{"formula": "monoclinic VZrS₃Se", "sg": "Pm", "case": "uniaxial ε_[010] = +1.5%, ε⊥ = 0", "xc": "rVV10", "mean distance to the nearest neighbour [Å]": 2.472, "shortest distance from V to its first shell of neighbours [Å]": 2.432, "longest distance from V to its first shell of neighbours [Å]": 2.536}
{"formula": "LaMn2GeSi", "sg": "I4mm", "case": "+1.5% biaxial strain in the (001) plane, other dimensions held", "xc": "PBEsol", "mean distance to the nearest neighbour [Å]": 2.539, "shortest distance from Ge to its first shell of neighbours [Å]": 2.434, "longest distance from Ge to its first shell of neighbours [Å]": 2.434}
{"formula": "monoclinic Au₄HfSc", "sg": "C2/m", "case": "strained +1.5% in shear between [001] and [010]", "xc": "r²SCAN", "mean distance to the nearest neighbour [Å]": 2.867, "shortest distance from Hf to its first shell of neighbours [Å]": 2.860, "longest distance from Hf to its first shell of neighbours [Å]": 2.923}
{"formula": "ScCo2Ga4", "sg": "R-3m", "case": "on the lattice of ScIr2Ga4", "xc": "r²SCAN", "mean distance to the nearest neighbour [Å]": 2.532, "mean distance from the Co site to its 11 nearest neighbours [Å]": 2.748}